Calculated properties

DFT-PBEsol gives monoclinic Pt$_{5}$Ni$_{7}$ (P2) a closest interatomic contact involving platinum of 2.495 Å.